Computed values

When Sc5S6 (space group C2/m) is calculated with r2SCAN, for the best-conducting or the mean polarisation, the lowest plasmon energy (best-conducting or mean polarization) is 1.97 eV.
We ran r2SCAN+rVV10, for the best-conducting or the mean polarisation on Sc5GeTe4 (space group C2/m) (remark: above a zero of ε1 at 1.23 eV that is too damped to count) and found that its lowest plasmon energy (best-conducting or mean polarization) is 16.65 eV.
We ran r2SCAN, for the best-conducting or the mean polarisation on Dy2Ni2Sn (space group P4/mbm) (remark: above a zero of ε1 at 4.44 eV that is too damped to count) and found that its lowest plasmon energy (best-conducting or mean polarization) is 14.97 eV.
When ZrTaSb (space group I4/mmm) is calculated with r2SCAN, for the best-conducting or the mean polarisation (remark: above a zero of ε1 at 0.74 eV that is too damped to count), the lowest plasmon energy (best-conducting or mean polarization) is 18.54 eV.
We ran r2SCAN, for the best-conducting or the mean polarisation on Zr3AlO (space group Cmcm) (remark: above a zero of ε1 at 1.47 eV that is too damped to count) and found that its lowest plasmon energy (best-conducting or mean polarization) is 16.19 eV.
When Ta2Nb10RhAu3 (space group Pmmm) is calculated with r2SCAN, for the best-conducting or the mean polarisation, the lowest plasmon energy (best-conducting or mean polarization) is 17.43 eV.
When ZrMn6Sn6 (space group P6/mmm) is calculated with r2SCAN, for the best-conducting or the mean polarisation (remark: above a zero of ε1 at 0.51 eV that is too damped to count), the lowest plasmon energy (best-conducting or mean polarization) is 15.32 eV.
We ran r2SCAN, for the best-conducting or the mean polarisation on La4Pb2O (space group I4/mmm) (remark: above a zero of ε1 at 0.47 eV that is too damped to count) and found that its lowest plasmon energy (best-conducting or mean polarization) is 8.32 eV.
When Ca2AlTiO5 (space group Ima2) is calculated with r2SCAN, for the best-conducting or the mean polarisation, the lowest plasmon energy (best-conducting or mean polarization) is 1.36 eV.
When antiperovskite Fe3RhN (space group Pm-3m) (wavelength: 5000, thickness: 10) is calculated with r2SCAN, for the best-conducting or the mean polarisation (remark: above a zero of ε1 at 0.59 eV that is too damped to count), the lowest plasmon energy (best-conducting or mean polarization) is 9.29 eV.
When CrAlB (space group Cmcm) is calculated with r2SCAN, for the best-conducting or the mean polarisation (remark: above a zero of ε1 at 0.45 eV that is too damped to count), the lowest plasmon energy (best-conducting or mean polarization) is 22.04 eV.
When PtInGe (space group P4/nmm) is calculated with r2SCAN, for the best-conducting or the mean polarisation (remark: above a zero of ε1 at 4.81 eV that is too damped to count), the lowest plasmon energy (best-conducting or mean polarization) is 14.19 eV.
When Zr4Co2In5 (space group P2/m) is calculated with r2SCAN+rVV10, for the best-conducting or the mean polarisation (remark: above a zero of ε1 at 0.93 eV that is too damped to count), the lowest plasmon energy (best-conducting or mean polarization) is 14.28 eV.
When LaCuSi (space group P63/mmc) is calculated with r2SCAN, for the best-conducting or the mean polarisation (remark: above a zero of ε1 at 0.49 eV that is too damped to count), the lowest plasmon energy (best-conducting or mean polarization) is 13.38 eV.
When La10C4I15 (space group P-1) is calculated with r2SCAN+rVV10, for the best-conducting or the mean polarisation (remark: above a zero of ε1 at 0.30 eV that is too damped to count), the lowest plasmon energy (best-conducting or mean polarization) is 14.20 eV.
When CdSn2As2 (space group R-3m) is calculated with r2SCAN+rVV10, for the best-conducting or the mean polarisation (remark: above a zero of ε1 at 0.67 eV that is too damped to count), the lowest plasmon energy (best-conducting or mean polarization) is 14.49 eV.